α-cristobalite SiO2(101) surface with 4.9 single silanol groups per nm², band of the O-H stretch of weakly hydrogen-bonded OH bonded to Si (the lower in wavenumber of 2 such; one mode per cell) at the reacting site before the step O-H* + Hf(OEt)4 → O-Hf(OEt)3* + EtOH, 1.6 nm² cell / DFT-PBEsol (remark: not checked against measurements) / infrared intensity (per cell, field normal to the surface): 15 km/mol